Simulation summary

Crystal	Case	Method	Remark	Energy relative to AbCaB CaBcA stacking [meV per unit cell]	d_int (distance between the layers' facing atomic planes) [Å]
parallel bilayer of Bi2Se3 in AbCaB AbCaB stacking	atomic planes listed from the bottom, A/B/C for anions and a/b/c for cations	optB86b-vdW	not checked against measurements; sensitive to the choice of valence shells	38.14	2.905